{"compound": "CsPd6S2", "space_group": "#147", "method": "DFT (r2SCAN)", "shear modulus [GPa]": 17, "Young's modulus [GPa]": 45}
{"compound": "Hg2CdTeSe2", "space_group": "Cmc21", "method": "r²SCAN+rVV10", "formation energy [eV/atom]": -0.34}
{"compound": "BaCuGe", "space_group": "C2/m", "method": "DFT (r2SCAN)", "density [g/cm³]": 5.70, "cohesive energy [eV/atom]": 3.72, "states at Fermi level [per eV per atom]": 0.56}
{"compound": "Zr5AgIn2", "space_group": "#140", "method": "DFT (r2SCAN)", "formation energy [eV/atom]": -0.24}
{"compound": "K2MgSnO4", "space_group": "Pc", "method": "hybrid DFT (HSE06)", "formation energy [eV/atom]": -1.88}
{"compound": "TiSn4Ge3O12", "space_group": "#122", "method": "DFT (r2SCAN)", "volume [Å³/atom]": 16.3}
{"compound": "SmCo2RuB2", "space_group": "#65", "method": "DFT (r2SCAN)", "bulk modulus [GPa]": 205}
{"compound": "Cu2SiSe3", "space_group": "#36", "method": "r²SCAN+rVV10", "volume [Å³/atom]": 20.4}